Simulation summary

H₂O adsorbed on the MeCp-precovered Rh(211) surface (1.7 MeCp/nm²), surface cell area 1.78 nm² | optB88-vdW//rev-vdW-DF2 (remark: the same calculation in rev-vdW-DF2 missed its lab check on clean surfaces; the layer rearranges into a lower form than its reference; the clean surface's cell may differ in width) | ΔΔE_ads vs. clean surface (positive = weaker binding): 0.10 eV
adsorbate-free Al(111) surface, ordered monolayer of the alkyne C12H5F17 (R-C≡CH → RCC* + ½ H2, R = 1H,1H,2H,2H-perfluorodecyl) | r2SCAN+rVV10 on rev-vdW-DF2 geometries (remark: this kind of calculation missed its lab check) | optimal packing density among 2.42, 2.9 and 3.63 (lowest energy per molecule): 2.42 molecules/nm²
TiO₂(001) (anatase, hydroxylated, terminal OH at 4.7 nm⁻²), C atom (in C2H4O; bonded to 3 H and C) of reacted MeCHO (turned into C2H5O2 (with OH from the slab, on Ti)), surface coverage 0.78 nm⁻² | r2SCAN ΔSCF on r2SCAN+rVV10 geometries (remark: not checked against measurements; the real surface's full reconstruction is left out; other products may be lower) | core-level C 1s binding-energy shift (relative to C bonded to 3 H and C in gaseous MeCHO): -1.35 eV | initial-state part of the C 1s shift (relative to C bonded to 3 H and C in gaseous MeCHO): -0.08 eV | final-state (screening) part of the C 1s shift (relative to C bonded to 3 H and C in gaseous MeCHO): -1.27 eV
SiO₂(101) (α-cristobalite, 4.9 single silanols/nm²), band of the O-H stretch of OH bonded to La and Si (one mode per cell) at the reacting site after the step La-O-H* + HfCl4 → La-O-HfCl3* + HCl (earlier: LaCp3 binds at O-H and loses Cp as CpH, then H2O replaces the grafted group's Cp with OH, releasing CpH (twice)), cell area 1.6 nm² | rev-vdW-DF2 (remark: the product may have lower forms) | bond length averaged over the stretching bonds: 0.975 Å
monoclinic ZrO₂ [P2₁/c], zirconium-site iridium, charge +1, spin 1, about C1 symmetry, nucleus: Zr with 7 O at 2.04 to 2.27 Å, 3.21 Å from the atom with the most spin | r2SCAN on HSE06 geometries (remark: the ground state is unsure) | Voronoi spin population of the atom: 0.003 electrons
single aluminum adatom on iridium (111) subjected to 1.5% in-plane biaxial compression | r2SCAN+rVV10 | nearest-neighbor Ir distance at the saddle point of the minimum-barrier hop: 2.39 Å | height above the topmost atom of the clean surface at the saddle point of the lowest-barrier hop: 1.98 Å | Bader charge at the transition state of the lowest-barrier hop: 1.33 e | Hirshfeld spin moment (absolute value) of the diffusing adatom at the top of the lowest hopping barrier: 0.32 Bohr magnetons
alpha-Ge, zinc interstitial, at the measured lattice, charge +1, spin 1/2, about Td symmetry, nucleus: Ge with 4 Ge at 2.45 to 2.51 Å and 1 Zn at 2.87 Å, 2.87 Å from the atom with the most spin, mean of 6 alike | PBEsol on HSE06 geometries (remark: probably depends on the cell's size; the isotropic part lacks core polarization) | isotropic hyperfine coupling A_iso of the ⁷³Ge nucleus: -11.2 MHz | anisotropic ⁷³Ge hyperfine coupling constant b (A∥ = a + 2b): -0.24 MHz
HfZrO4 [Pc], F on O's site next to interstitial H, on the O site with 1 Hf + 2 Zr neighbours at a mean 2.11 Å, net spin 1 μB at charge +1 and 0 μB at charge 0, in a metastable form at charge +1 | HISS (remark: one charge is never the lowest (negative U); such values missed their lab check) | Franck–Condon relaxation energy in charge state +1 after a vertical transition from charge state 0: 1.80 eV | Huang–Rhys factor S for relaxation in charge state +1 from the geometry of charge state 0: 49 | 1D effective phonon energy ħΩ, charge +1, +1/0 CCD: 34 meV | Franck–Condon relaxation energy in charge state 0 after a vertical transition from charge state +1: 2.10 eV | Huang–Rhys factor S for relaxation in charge state 0 from the geometry of charge state +1: 46 | 1D effective phonon energy ħΩ, charge 0, +1/0 CCD: 42 meV